DFT results

* W(110), with half a layer of O in threefold hollows (2×1), surface W atom (bonded to O, H and 10 W; 1.2 Å below the adsorbate-free surface's top heavy atom) beside the adsorbed product of the step MeOH → OMe* + H* (MeOH dissociates at a bond to H), coverage 0.88 per nm²: PBEsol ΔSCF on r2SCAN+rVV10 geometries (remark: its lab check passed, but had no case like this; the product may have lower forms) W 4f7/2 BE (vs. E_F, one-point calibration to experiment) 31.55 eV, ΔBE(W 4f7/2) vs. the substrate peak 0.15 eV